Calculated properties

1. hexagonal scandium nitride Sc₂N (P6₃mc): DFT-r2SCAN calculated E_g 0.0 eV
2. cubic Nd₃Sb₅O₁₂ (I4̄3m): DFT-HSE06 (remark: 4f levels left out) calculated E_g 4.3 eV
3. cubic Zn₃NF₃ (Pm3̄m): DFT-HSE06 calculated E_g 3.0 eV
4. CeGeOSe2 (P21/m): DFT-HSE06 calculated E_g 0.0 eV
5. CsAgPaTe4 (P21/m): DFT-HSE06 calculated E_g 0.0 eV
6. tavorite iron fluorosulfate (P1̄): DFT-HSE06 calculated E_g 3.8 eV
7. CrPu(BO3)2 (R-3): DFT-HSE06 calculated E_g 3.1 eV
8. monoclinic Rb₂BiSbO₄ (C2): DFT-HSE06 calculated E_g 3.0 eV
9. trigonal RaSnTeO₆ (P312): DFT-r2SCAN calculated E_g 3.3 eV
10. TaF5 (C2/m): DFT-HSE06 calculated E_g 7.8 eV
11. triclinic CoV₅(PO₄)₆ (P1): DFT-HSE06 calculated E_g 0.7 eV
12. cubic nickel platinum selenide NiPt₂Se₄ (Fd3̄m): DFT-HSE06 calculated E_g 0.0 eV